Calculated properties

[DFT-r2SCAN] Sr3La2Te2O12 in No. 14: E_form = -2.62 eV/atom
[r2SCAN+rVV10] K2Na4Sr12O15 in No. 164: volume per atom = 16.9 Å³ per atom
[r2SCAN+rVV10] Sn(SO4)F2 in No. 14: calculated density = 4.43 g/cc, energy relative to competing phases = 23 meV atom⁻¹, cohesive energy (E_coh) = 4.31 eV/atom
[DFT-r2SCAN] LiIr3Ge2 in No. 62, (114) face: surface energy σ = 1.41 J/m^2